Simulation summary

## α-cristobalite SiO2(101) with a single-silanol density of 4.9 nm⁻², gain peak (mostly the B-O stretch of O bonded to B and Si) in the infrared difference spectrum (after less before, reacting groups only, field normal to the surface, 20 cm-1 line width) of the step O-SiMe3* + BCl3 → O-BCl2* + SiMe3Cl (earlier: SiMe3(NMe2) binds at O-H and loses NMe2 as HNMe2), 1.6 nm² supercell
r²SCAN+rVV10 results
remark: not checked against measurements; the product may have lower forms
integrated absorption intensity A gained per cell, as for one IR line of equal height: 390 km/mol

## clean (0001) surface of ruthenium, gain peak (mostly the umbrella of CH3 bonded to three Ru) in the infrared difference spectrum (after less before, reacting groups only, field normal to the surface, 20 cm-1 line width) of the step AlMe2* → AlMe* + Me* (earlier: AlMe3 monomer dissociates at its bond to Me), 1.0 nm² supercell
r²SCAN+rVV10 results
remark: not checked against measurements; one Me had left the Al atom beforehand, which the equation doesn't show; other bonds also changed, which the equation doesn't show; the product may have lower forms
integrated absorption intensity A gained per cell, as for one IR line of equal height: 10 km/mol